DFT results

* HF/HCl attack on the Si–O bond of Si(NH2)3–OSiH3 (SiON cluster model) in water, 3 more waters included explicitly, 1 mol dm⁻³ etchant with its components already associated, proceeds associatively: LC-ωPBE-D3(BJ)/SMD//B3LYP-D4 (remark: this method missed its lab check; probably overstates the barrier, as another protonated group would leave first) Gibbs free energy of activation ΔG‡ at 25 °C for the greatest climb from the reactants or any previously reached minimum (whether or not on the path) 103.3 kJ/mol, base-10 logarithm of the per-bond Eyring rate in s⁻¹ at 25 °C and a pre-associated etchant concentration of 1 mol L⁻¹ -5.3